monoclinic PbMgCd₄O₂(OH)₆F₄ (space group Pm, No. 6) by HSE06 => calculated band gap including spin-orbit coupling 2.27 eV